Calculated properties

m-hafnium dioxide, carbon-strontium pair (C_O–Sr_Hf), charge +4, at a 3-fold site of O, C1 symmetry, local vibrational mode: the highest of 4, mainly a stretch of O-C / DFT (r2SCAN) (remark: its lab check passed, but had no case like this) / isotope shift of the harmonic wavenumber (¹³C in place of ¹²C at the defect's C): -43.0 cm-1 / isotope shift of the harmonic wavenumber (¹⁸O in place of ¹⁶O at an O 1.28 Å from the defect's C): -13.2 cm-1
4H-SiC (P63mc), Si on C's site next to interstitial F, 4H polytype, charge +1, Cs symmetry, local vibrational mode: the 2nd highest of 2, in a phonon gap / DFT (r2SCAN) (remark: its lab check passed, but had no case like this) / isotope shift of the harmonic wavenumber (³⁰Si in place of ²⁸Si at the defect's Si): -7.2 cm-1
diamond cubic elemental silicon, carbon-hydrogen pair (C_i–H_i), charge +1, Cs symmetry, local vibrational mode: the 7th highest of 7, mostly of atoms other than the defect's H and C / DFT (r2SCAN) / isotope shift of the harmonic wavenumber (¹³C in place of ¹²C at the defect's C): -1.7 cm-1